First-principles data

Calculations on H2 adsorbed on amorphous SiO2 with 4.1 OH per nm², carrying the product of O-H* + RuCpEt(CO)2 → O-Ru(C5H5)(CO)2* + C2H6 (1.45 nm² cell) with HSE06-D3(BJ)//r2SCAN+rVV10 (remark: not checked against measurements; one patch of a glass that a learned potential made; the precursor's own reaction is doubtful; the slab has a lower form) yield a molecular adsorption energy (negative if bound) of -0.11 eV.